[derived from r2SCAN and from the RPA on the volume (on r2SCAN's orbitals)] CsICl₂ in R3̄m: RPA-induced shrinkage = 5.3 %